{"formula": "h-BN", "sg": "P63/mmc", "case": "O on N's site, at the measured lattice, charge 0, spin 1/2, about Cs symmetry, nucleus: B with 2 N at 1.47 Å and 1 O at 1.61 Å, with the most spin", "xc": "HSE06", "remark": "in a test radical the isotropic part was over 25% off the all-electron value", "a_iso(¹¹B) [MHz]": 343, "axial part b of the boron-11 hyperfine tensor (where A∥ = a + 2b) [MHz]": 36.1}